First-principles data

Within r2SCAN+rVV10, the reaction O-SiH2(NMe2)* + H2O → O-SiH2(OH)* + HNMe2 (co-reactant's ligand exchange; following O-H* + SiH2(NMe2)2 → O-SiH2(NMe2)* + HNMe2; the grafted Si is bonded to one O of the surface) on low-cristobalite SiO2(101) carrying 4.9 single (Q³) SiOH groups per 100 Å² (1.63 nm² cell) (remark: this method missed its lab check on barriers) is found to have an activation barrier (from the adsorbed state) of 0.55 eV, a transition-state energy (relative to the separated reactants) of -0.16 eV, a reverse barrier (from the adsorbed products) of 0.64 eV and an overall barrier (largest rise from any state to a later one, desorption included) of 0.72 eV.